{"compound": "bare Mo(110) vs. methylated amorphous SiO2 standing in for SiOCH, σ(Si-CH3) = 2.8 nm⁻², σ(OH) = 1.4 nm⁻²", "system": "initial uptake of MoO2Cl2 after the inhibitor bis(dimethylamino)dimethylsilane (100 Pa; a full layer wherever it stays), under 10 Pa of precursor", "method": "transition-state theory on optB88-vdW//r²SCAN+rVV10 (no better than guessing on published processes)", "remark": "r2SCAN+rVV10 missed its lab check on sticking probabilities; first steps on ideal surfaces, not a film's selectivity; one patch of a glass that a learned potential made; the slab may have a lower form; this approach missed its lab check on selectivity; uptake on Mo(110) is rough", "decadic logarithm of the uptake rate ratio r(Mo(110))/r(SiOCH) at 250 °C": 8.6, "decadic logarithm of the uptake rate ratio r(Mo(110))/r(SiOCH) at 400 °C": 7.6, "decadic logarithm of the uptake rate ratio r(Mo(110))/r(SiOCH) at 550 °C": 6.9}